{"compound": "isolated He⁰–F⁰ atom pair", "system": "most stable electronic state found, E = 0 for the dissociated atoms", "method": "scalar-relativistic CCSD(T)", "remark": "not checked against measurements", "E_int at R = 0.6 Å [eV]": 24.99, "E_int at R = 0.7 Å [eV]": 16.51, "E_int at R = 0.8 Å [eV]": 11.79, "E_int at R = 0.9 Å [eV]": 8.135, "E_int at R = 1 Å [eV]": 5.453, "E_int at R = 1.1 Å [eV]": 3.634}
{"compound": "H-passivated Si₀.₅Ge₀.₅(001)-2×1, except at the reaction site, pseudomorphic to Si with −2.0% in-plane strain", "system": "reaction Cl* + H* → HCl(g) (recombinative desorption) at neighbouring atoms of two dimers in one row (Si-Cl and Si-H), surface cell area 2.36 nm²", "method": "HSE06-D3(BJ)//r²SCAN+rVV10", "remark": "r2SCAN+rVV10 missed its lab check on barriers; a lower path may exist; one random arrangement of the alloy; the saddle may be that of another motion", "activation barrier [eV]": 3.03, "barrier for the back reaction of the adsorbed products [eV]": 0.11, "overall activation energy, largest rise from any state to a later one, with desorption included [eV]": 3.22}
{"compound": "a-SiO₂ with a surface OH coverage of 4.1 per nm²", "system": "HfCl4 adsorbed on a full inhibitor layer of methanesulfonic acid (bound by MeSO3H + OH* → CH3SO3* + H2O; 3.4 per nm²), less one molecule per cell,, 1.45 nm² surface unit cell", "method": "transition-state theory on r²SCAN+rVV10", "remark": "not checked against measurements; one patch of a glass that a learned potential made; the slab has a lower form; with estimated vibrations", "Arrhenius E_des for intact molecular desorption at 250 °C [eV]": 1.23, "log10 of the prefactor of molecular desorption in s⁻¹ at 250 °C": 17.9, "log10(k_des/s⁻¹) for molecular desorption at 150 °C": 3.2, "log10(k_des/s⁻¹) for molecular desorption at 250 °C": 6.0, "log10(k_des/s⁻¹) for molecular desorption at 350 °C": 7.9}
{"compound": "gaseous Te(OH)2", "system": "name: dihydroxotellurium", "method": "binary-encounter-Bethe (BEB) theory on Hartree-Fock orbitals with an ωB97M-V threshold", "remark": "not checked against measurements", "rate coefficient for ionization by electron impact (Maxwell–Boltzmann distribution, k_BT_e = 2 eV) [m³/s]": 4.3e-16, "rate coefficient for ionization by electron impact (Maxwell–Boltzmann distribution, k_BT_e = 3 eV) [m³/s]": 2.6e-15, "rate coefficient for ionization by electron impact (Maxwell–Boltzmann distribution, k_BT_e = 5 eV) [m³/s]": 1.3e-14, "rate coefficient for ionization by electron impact (Maxwell–Boltzmann distribution, k_BT_e = 10 eV) [m³/s]": 6e-14}
{"compound": "a free-standing (010) film of 6 cation layers cut from monoclinic (P21/c) ZrO2", "system": "with 2 NH3 taken up on each face per 27 Å² cell", "method": "one-shot HSE06 on r²SCAN+rVV10 orbitals and geometries", "remark": "not checked against measurements; sensitive to the arrangement of H; the k-mesh can miss a band edge", "ionisation energy I (mean of top and bottom faces) [eV]": 5.33, "EA (average of both surfaces) [eV]": 0.61, "calculated electronic band gap (counting any surface states) [eV]": 4.72}
{"compound": "the reaction SiH3OC(CF3)(CHC(CF3)(O))* → SiH2OC(CF3)(CHC(CF3)(O))* + H* on Ir(211)", "method": "harmonic transition-state theory on RPBE//rev-vdW-DF2", "remark": "a pose with a barely broken bond is lower; it probably has a faster way to split; the saddle is mainly another motion than the bond's breaking", "300 °C reverse rate constant per site at unit coverages, log10(k/s⁻¹)": -1.0}
{"compound": "1.0×10²¹ cm⁻³ N-doped SiC (polytype 4H, P63mc, Si-site dopant fraction 2.08%)", "system": "ordered array of neutral impurities on hexagonal (h) sites, 4 nearest-neighbor C, pure host's r2SCAN lattice, local symmetry 3m, spin-orbit coupling neglected", "method": "HSE06 on r²SCAN geometries", "remark": "not checked against measurements; another form is close in energy, and other methods may prefer it; one dopant per cell can't show mixed charge states", "number of free carriers per dopant atom in the host bands": 0.00}
{"compound": "CaNiGa₂", "space_group": "Cmcm", "system": "structure optimized with r2SCAN, axes chosen so that b > c > a", "method": "PBEsol", "ballistic conductance per unit area across the (001) plane [×10¹⁵ S/m²]": 0.677, "ballistic conductance per unit area across the (100) plane [×10¹⁵ S/m²]": 0.618, "ballistic conductance per unit area across the (010) plane [×10¹⁵ S/m²]": 0.435, "ballistic conductance per unit area across the (110) plane [×10¹⁵ S/m²]": 0.606, "ballistic conductance per unit area across the (101) plane [×10¹⁵ S/m²]": 0.637, "ballistic conductance per unit area across the (011) plane [×10¹⁵ S/m²]": 0.638}
{"compound": "amorphous In-Ga-Zn-O (In:Ga:Zn = 10:1:1)", "system": "O atom (bonded to 3 In and 1 Zn at 2.01 to 2.43 Å), melt-quench model no. 4, without defects", "method": "LAK on r²SCAN geometries", "remark": "such values missed their lab check; a learned potential made the glass", "¹⁷O quadrupolar coupling constant C_Q [MHz]": 1.75}
{"compound": "gaseous Ru(CO)2(N2)", "system": "name: dicarbonyl(dinitrogen)ruthenium", "method": "ωB97M-V//ωB97X-D3(BJ)", "remark": "not checked against measurements; unsure, as CCSD(T) disagrees", "adiabatic ionisation potential (AIP) [eV]": 7.01}
{"compound": "amorphous In-Ga-Zn-O (In:Ga:Zn = 1:1:2)", "system": "O atom (bonded to 1 In, 1 Ga and 2 Zn; 3.83 Å from the defect) at interstitial H (charge +1; as a hydroxyl; nearest metals Ga at 2.3 Å, Zn at 2.4 Å, Ga at 2.7 Å, Zn at 2.9 Å and Ga at 3.6 Å)", "method": "r²SCAN", "remark": "not checked against measurements; a learned potential made the glass; without the cell's charged background, about 0.2 eV higher per unit of positive charge; with the core hole its sign may differ", "initial-state O 1s core-level binding energy shift relative to the O average in the defect-free film [eV]": 0.22, "initial-state O 1s core-level binding energy shift relative to the same atom in the defect-free structure [eV]": 0.01}
{"compound": "dissociative electron capture by gaseous Zn(GeH₃)Cl to give Zn(GeH₃)⁻ and atomic chlorine", "method": "ωB97M-V//ωB97X-D3(BJ)", "remark": "not checked against measurements", "thermodynamic threshold (T = 0 K) [eV]": 3.05}
{"compound": "melt-quenched amorphous InGaZnO₄ (quench rate 3 K/ps)", "system": "O atom (bonded to 3 In and 1 Ga at 1.94 to 2.34 Å), melt-quench model no. 4, without defects", "method": "LAK on r²SCAN geometries", "remark": "such values missed their lab check; a learned potential made the glass", "¹⁷O quadrupolar coupling constant C_Q [MHz]": 2.29}
{"compound": "isolated P⁰–Os⁰ atom pair", "system": "lowest electronic state identified", "method": "scalar-relativistic r²SCAN", "energy of the next electron configuration found above the lowest at 2 Å separation [eV]": 0.37}
{"compound": "HfO₂ in the monoclinic P21/c phase with cation-site fractions of 3.12% La and 3.12% Al and a compensating O-site vacancy fraction of 1.56%", "system": "σ = 0, single SQS configuration, Hf₃₀LaAlO₆₃", "method": "LDA", "remark": "not checked against measurements", "shortest cell edge in the pseudocubic setting [Å]": 5.053, "intermediate pseudocubic lattice parameter [Å]": 5.132, "longest pseudocubic lattice parameter [Å]": 5.227}
{"compound": "gas-phase reaction cyclo[C(CH(CH3)2)CH2CH2C(CH3)CHCH] → cyclo[C(C(CH3)2)CH2CHC(CH3)CHCH] + H2", "method": "RPBE//PBE0-D3(BJ)", "remark": "the same calculation in ωB97M-V missed its lab check on main-group barriers", "activation enthalpy at 298 K (one step) [kJ mol⁻¹]": 400.8}
{"compound": "interstitial Cl in amorphous In-Ga-Zn oxide (In:Ga:Zn = 3:2:1)", "system": "mean over sites, Fermi level at the conduction band minimum, against ½Cl2", "method": "DD-PBE0", "remark": "a learned potential made the glass; not checked against measurements", "defect formation energy E^f[X^q] for q = -1 [eV]": -0.75}
{"compound": "amorphous In-Ga-Zn oxide (In:Ga:Zn = 2:1:2)", "system": "O atom (bonded to 3 In; to 3 In and 1 Zn without the defect; 3.50 Å from the defect) at interstitial H (charge -1; as a hydroxyl; nearest metals Zn at 2.3 Å, Zn at 2.4 Å, In at 2.5 Å, In at 2.7 Å and In at 3.3 Å)", "method": "HSE06 on r²SCAN geometries", "remark": "such values missed their lab check; a learned potential made the glass; metals trap two of the electrons, and in HSE06 such forms are almost never as stable as charge +1; includes a lasting rearrangement of the glass", "¹⁷O quadrupolar coupling constant C_Q [MHz]": 4.97}
{"compound": "non-crystalline ZrF₄", "system": "reaction Zr* + 4 F* + 2 Sn(acac)2(g) → Zr vacancy + ZrF2(acac)2(g) + 2 SnF(acac)(g) at a top Zr atom (originally bonded to 6 F), surface unit cell of 1.39 nm²", "method": "r²SCAN+rVV10", "remark": "this method missed its lab check on which materials etch; one site of one small amorphous model", "overall ΔE per removed atom [eV]": 2.08}
{"compound": "TiN(111) covered by a complete O layer continuing the N sublattice, with H on one third of the O atoms", "system": "reaction H2 → H* + H*, 0.93 nm² surface unit cell, gas-phase pressure of 10 Pa", "method": "transition-state theory on rev-vdW-DF2//r²SCAN+rVV10", "remark": "r2SCAN+rVV10 missed its lab check on barriers; with estimated vibrations", "decadic logarithm of the rate coefficient in s⁻¹ for reaction out of the adsorbed state at 250 °C": -14.6}
{"compound": "bare W(110)", "system": "F atom (bonded to W of the surface) of reacted hexafluorobutadiene (split into 3 × F (on W) and C4F3 (on W)), coverage 0.88 per nm²", "method": "r²SCAN on r²SCAN+rVV10 geometries", "remark": "other products may be lower", "ground-state Bader charge of F [e]": -0.62, "QTAIM charge of F in the presence of the core hole, including the hole's charge [e]": 0.00, "number of electrons gained by the adsorbate on core-hole formation from Bader analysis, which overestimates the charge transfer": 0.48}
{"compound": "the reaction NH2* + O* → NH* + OH* on Si-terminated C49-TiSi2(021) (axes a < c < b)", "method": "harmonic transition-state theory on rev-vdW-DF2", "remark": "this method missed its lab check on barriers", "log10 of the forward rate coefficient in s⁻¹ per surface site at 200 °C, for unit coverages of the reactants": 5.3, "log10 of the forward rate coefficient in s⁻¹ per surface site at 300 °C, for unit coverages of the reactants": 6.6, "log10 of the forward rate coefficient in s⁻¹ per surface site at 400 °C, for unit coverages of the reactants": 7.5, "300 °C reverse rate constant per site at unit coverages, log10(k/s⁻¹)": 10.6}
{"compound": "a free-standing (100) film of 6 cation layers cut from polar orthorhombic (Pca21) Hf0.5Zr0.5O2", "system": "polar axis c, Hf and Zr in alternate planes, 1×2 cell, bare, doped with 2 Gd for Hf and 1 O vacancy per 51 Å² cell, dopants in the outermost cation layer at the face with the lower vacuum level before doping", "method": "r²SCAN+rVV10", "remark": "this method missed its lab check; the doped film is only metastable; the doped film is only metastable with the dopants in the middle", "segregation energy E_seg relative to the centre of the film (negative if favourable) [eV per Gd]": -0.608}
{"compound": "Σ11 (77-1)/(-5-57)[1-10] asymmetric tilt grain boundary in diamond-cubic Si", "method": "r²SCAN", "remark": "not checked against measurements; a lower structure may exist; may depend on the cell's size", "GBE (grain boundary energy) [J/m^2]": 0.596, "boundary excess volume Vxs per unit area [Å]": 0.08}